compound & symmetry & system & theory & remark & result \\
\hline
AsIn$_{2}$Se$_{6}$V & No. 11 & - & r2SCAN+rVV10 & - & density 5.55 g/cm³; energy above competing phases 23 meV/atom; cohesive energy 3.55 eV/atom; states at Fermi level 0.08 per eV per atom \\
Fe$_{3}$GaO$_{6}$ & No. 2 & - & r2SCAN+U & - & energy of formation -1.8 eV per atom \\
Cu$_{6}$O$_{8}$Th & No. 225 & - & DFT-r2SCAN & - & energy of formation -1.3 eV per atom \\
thulium digermanate(331) slab & No. 227 & - & DFT-r2SCAN & may be polar & surface energy 1.7 J/m² \\
FeO$_{6}$Sc$_{3}$ & No. 206 & - & r2SCAN+U & - & largest atomic moment 4.05 μB; magnetisation 0.00 T; lead of parallel spins over the best other order -4 meV per magnetic atom \\
Sc2S3 & C2/c & - & r2SCAN+rVV10 & - & volume 21 Å³ per atom \\
La2Zr2O7 & Fd-3m & (111) surface & DFT-r2SCAN & may be polar & surface energy 1.5 J/m² \\
manganese(IV) oxide & No. 162 & - & DFT-r2SCAN & - & gain of a spin spiral over the lowest collinear order 0.0 meV per magnetic atom; twist of the spin spiral 0 ° per nm; angle from collinear of the spiral's nearest spins that turn 0.00 °; share of a twist's cost that competing couplings take away 0.00 % \\
Cl$_{3}$CuSn(01-15) slab & No. 167 & - & r2SCAN+rVV10 & perhaps lowered by a distortion & surface energy 0.2 J/m² \\
AcFeO$_{3}$ & No. 74 & - & DFT-HSE06 & - & calculated band gap 3.7 eV \\
Si$_{4}$TiV & No. 38 & - & DFT-r2SCAN & - & shear modulus 105 GPa; Young's modulus 254 GPa \\
Cu$_{3}$FeO$_{9}$Rh$_{4}$ & No. 187 & - & r2SCAN+U+rVV10 & the magnetic order is undecided & net moment 0.1 μB per atom \\